Simulation summary

Within SevenNet-0 (machine-learned potential), HfZr2SiO8 (P-4m2) is found to have a frequency of the lowest Γ-point optical mode (negative values denote imaginary frequencies) of -252.8 cm-1.